DFT-HSE06 gives NaSrInO3 (C2/m) a calculated Eg (direct) of 4.06 eV, a volumetric mass density of 5.53 g/cm³ and a decomposition energy (negative if stable) of 44 meV/atom. HSE06+D3 predicts that SbPoI (R3m, rhombohedral) has a calculated Eg (direct) of 0.45 eV and a volumetric mass density of 7.23 g/cm³.